Calculations on the first intermediate in the aqueous cleavage of the Si-N bond of Si(NHSiH3)(OH)2-NHSiH3 (a cluster model of silicon nitride) by H3PO4 with H3O⁺ (3 further explicit waters, etchant at 1 mol/L, its parts already together, associative path; at this point: adduct) with B3LYP-D4/C-PCM yield a Si–N distance to the leaving group of 1.745 Å.
With r2SCAN+rVV10//rev-vdW-DF2, we obtain for SiH₂Cl adsorbed on the Ni/Si-terminated (111) surface of NiSi precovered with Ni at 7.8 nm⁻² (lateral cell area: 1.16 nm²) (remark: the same calculation in rev-vdW-DF2 missed its lab check on clean surfaces; an adsorbed state may be short-lived) a formation energy referenced to gas-phase SiH₄, HCl and H₂ of -2.95 eV and a change in adsorption energy relative to the clean surface (positive = weaker binding) of -1.06 eV.
Calculations on an O atom (bonded to 1 In, 1 Ga and 1 Zn; 2.76 Å from the defect) at interstitial H (charge -1; as H on metal; nearest metals Ga at 1.6 Å, In at 2.6 Å, Ga at 2.7 Å, Zn at 2.7 Å and Ga at 2.8 Å) in amorphous 2:1:1 indium-gallium-zinc oxide with r²SCAN (remark: not checked against measurements; a learned potential made the glass; usually not the lowest form at this charge; without the cell's charged background, about 0.2 eV higher per unit of positive charge; with the core hole its sign may differ) yield a ΔE_B(O 1s, initial state) with respect to the pristine-film O average of -0.14 eV and an initial-state O 1s core-level binding energy shift relative to the same atom in the defect-free structure of -0.10 eV.
With RPBE//rev-vdW-DF2, we obtain for the elementary step Mo(NH₂)(PF₃)₅* → Mo(PF₃)₅* + NH₂* on the Mo/N termination of β-Mo₂N(001) (remark: further bonds break past the saddle) an energy barrier for the surface reaction from the adsorbed initial state of 0.77 eV.